DFT results

* Pt6CuSb (space group P4/mmm, #123), ordered P4/mmm structure with 33% unlike-atom pairs: HSEsol density of states N(E) averaged over approximately EF ± 0.4 eV 0.524 states/eV per atom